First-principles data

DFT-PBE gives a nanosheet of chromium oxide bromide (+1.5% biaxial strain in its plane) a calculated bandgap energy of 0.66 eV. PBE0@PBE gives a nanosheet of GeSnSe4 (+0.8% biaxial strain in its plane) a VBM depth below vacuum of 6.77 eV. DFT-PBEsol predicts that TiNbO4 (Pmn21) (+2.4% biaxial strain in the (100) plane) has a cell volume per atom of 11.4 Å3/atom. PBE0@PBE predicts that ZnCd2SSe2 (Imm2) has a calculated bandgap energy of 2.22 eV. SCAN predicts that a nanosheet of MoSSe (remark: doubtful) has an E_vac − E_CBM of 4.59 eV. r2SCAN+D3(BJ) gives niobium oxide tribromide (No. 12) (on the lattice of PaOBr3) (remark: without LO-TO splitting) a top zone-centre optical mode of 649 cm^-1. SevenNet-0 (machine-learned potential) predicts that MgZnIn4O8 (No. 216) has a lowest q = 0 optical phonon frequency ν_opt (minus sign if imaginary) of 70.51 cm^-1. PET-OMat-S (machine-learned potential) gives MoNiSi4 (R-3m) (at 2 GPa) a cell volume per atom of 14.4 Å3/atom. DFT-PBEsol gives Zn6Se3TeS2 (No. 3) an E_f of -0.50 eV per atom. DFT-r2SCAN gives Hf2W2AlC3 (No. 164) (+3% biaxial strain in the (0001) plane) a DOS within ~0.4 eV of EF of 0.305 states/eV per atom and a ⟨σ∥⟩ (tension positive) of 12.26 GPa. MACE-MPA-0 (machine-learned potential) predicts that Nb5MoN6 (No. 187) (+0.8% biaxial strain in the (0001) plane) has an energy relative to the unstrained structure of 3.240 meV per atom and a ⟨σ∥⟩ (tension positive) of 5.962 GPa. DFT-r2SCAN predicts that HfSn2SiO8 (No. 12) has an E_f of -2.56 eV per atom. DFT (LDA) predicts that Fe3CoNi8 (P2/m) has a DOS within ~0.4 eV of EF of 0.950 states/eV per atom, a spin polarization near the Fermi level of -44.49 % and a highest spin magnetic moment among all atomic sites of 2.669 Bohr magnetons. HSE06@PBE gives InGa2AlO6 (No. 146) a calculated bandgap energy of 4.60 eV. DFT-r2SCAN predicts that Cu4In3AlO8 (No. 10) (at 2 GPa) (remark: doubtful) has a direction-averaged hole mass mh (harmonic mean) of 3.191 m₀. DFT-PBEsol predicts that InGaPAs (No. 156) (-1.6% biaxial strain in the (0001) plane) has an ε⊥ (normal to the (0001) plane) of 0.772 %.